Crystal, System, Method, Remark, Result
Pca2_1 ZrO₂ (001) slab in vacuum (2 cation layers), "polar axis c, with 2 H2O taken up on each face and 1 × (H⁺ taken off on the positive face and H⁺ added on the negative face) per 27 Å² cell", HSE06 on r²SCAN+rVV10 geometries, this method missed its lab check; sensitive to the arrangement of H; the k-mesh can miss a band edge, ionisation energy I from bulk Ev at the surface with positive bound charge 6.98 eV; E_vac − E_VBM(bulk) at the negative polar surface 6.59 eV
bare Ru(0001), "reaction [C3H8N]* + HfCp(NMe2)3 → NMe2* + [C3H8N]Hf(C5H5)(NMe2)2* (HfCp(NMe2)3 = (cyclopentadienyl)tris(dimethylamido)hafnium) at a full inhibitor layer of trimethylamine (bound by NMe3 → C3H8N* + ½ H2; 3.2 per nm²), less one molecule per cell,, 1.57 nm² cell, gas at 10 Pa", transition-state theory on rev-vdW-DF2//r²SCAN+rVV10, "not checked against measurements; a product has no bond to the surface, and might desorb; an unconfirmed saddle; the product can fall back, so it assumes a further step that takes 1 s; with estimated vibrations", "log10 of the net rate per site in s⁻¹ at 150 °C, ignoring competing reactions -19.6; log10 of the net rate per site in s⁻¹ at 250 °C, ignoring competing reactions -19.7; log10 of the net rate per site in s⁻¹ at 350 °C, ignoring competing reactions -19.8"
"GB diffusion of Ga in fcc Al, Σ9 (221)[11̄0] symmetric tilt boundary", -, RPBE, the same calculation in r2SCAN missed its lab check, "vacancy-mediated migration barrier of substitutional Ga on Al sites along [11̄0], as an Ga–vacancy pair 0.26 eV; vacancy-mediated migration barrier of substitutional Ga on Al sites along [114̄], as an Ga–vacancy pair 0.28 eV; Em^[11̄0] (Ga interstitial/interstitialcy) 0.33 eV; Em^[114̄] (Ga interstitial/interstitialcy) 0.50 eV"
a-Si₃N₄ with 4.3 NH₂/nm² and 4.3 NH/nm², "S atom (in CH3O3S; bonded to 3 O and C) of reacted MeSO3H (split into CH3O3S (on Si) and H (on N)), coverage 0.86 per nm²", r²SCAN on r²SCAN+rVV10 geometries, "one small patch, and a learned potential made the glass; the surface is metastable, as it has a lower form; other products may be lower", "net Bader charge of the sulfur atom in the ground state 3.20 e; Bader charge on S in the core-hole state, including the charge of the hole 2.36 e; screening electrons gained by the adsorbate with the core hole (Bader count, which overstates charge transfer) 0.12"
reaction Al(N(CH3)2)2(acac)* → Al(N(CH3)2)2* + acac* on Al-terminated θ-CuAl2(001), acac: acetylacetonate, harmonic transition-state theory on optB88-vdW//rev-vdW-DF2, the same calculation in rev-vdW-DF2 missed its lab check on barriers; the surface itself rearranges; DFT didn't follow the whole path, "log10 k_fwd (s⁻¹) at 200 °C -0.2; log10 k_fwd (s⁻¹) at 300 °C 2.0; log10 k_fwd (s⁻¹) at 400 °C 3.6; log10(k_rev/s⁻¹) at 300 °C, per site at unit coverages 1.7; log₁₀ of the surface reaction probability per collision from the gas phase at 300 °C 0.0"
"Mo(110)/TiN(001)/Mo(110) stack (bcc Mo, 2 atomic planes of rocksalt TiN)", "listed from the bottom up, matched at 7:5:7 surface cells, strained by up to 2.6%, each crystal's close-packed rows turned from the last one's by 9° then 9°", DFT-r2SCAN, this method missed its lab check; an idealized interface, "adhesion strength as work of adhesion, TiN to overlying Mo 2.69 J m-2"
amorphous oxide of In and Ga in the atomic ratio 3:1, "In atom (bonded to 4 O and 1 H; to 6 O without the defect; 1.79 Å from the defect) at an O vacancy holding two H (charge +2; as one H on metal and a hydroxyl; the missing O was bonded to 1 In and 2 Ga; nearest metals In at 1.8 Å, Ga at 1.8 Å, Ga at 2.7 Å, Ga at 2.9 Å and Ga at 3.5 Å)", HSE06 on r²SCAN geometries, "such values missed their lab check, which had only other elements; a learned potential made the glass", ¹¹⁵In nuclear quadrupole coupling constant (C_Q) 302 MHz
gaseous Mo(NtBu)(NH2)⁺, cation of: amido(tert-butylimido)molybdenum, ωB97M-V//ωB97X-D3(BJ), -, ground-state multiplicity 3